DFT results

The recoil ejection of SiF2 from the surface of initially bare β-Si3N4(10-10), then modified (added HF: 6.8 per nm²) (kick along the outward normal to the group SiF2 as a whole, which has 2 Si-N bonds to the surface and whose Si lies 2.26 Å below the highest atom, 1.32 nm² cell at 0 K) was studied in r2SCAN molecular dynamics (remark: not checked against measurements), where its outward kinetic energy left to the SiF2 once it has escaped (estimated after a recoil of 13.9 eV) equals 0.77 eV and its outward kinetic energy left to the SiF2 once it has escaped (estimated after a recoil of 14.66 eV) equals 1.71 eV.